hexagonal La2Zn6Ge3 (P-62m, No. 189); r2SCAN; modulus of rigidity: 57.3 GPa; Young's modulus: 140 GPa; Poisson coefficient: 0.22; density: 6.99 g/cm^3; modulus of hydrostatic compression: 82.1 GPa; universal elastic anisotropy index: 0.01
monoclinic Mo4Rh3Ir2 (C2/m, No. 12); r2SCAN; density of states at the Fermi level: 0.67 per eV per atom
trigonal KLiMnBr6 (P312, No. 149); r2SCAN+U+rVV10; depth of the other spin channel's band edge below the valence band maximum: 0.08 eV; width of the fully spin-polarized energy window above the CBM: 2.30 eV
orthorhombic KGdMnSe3 (Cmcm, No. 63); r2SCAN+rVV10; electron effective mass m*: 4.10 m_0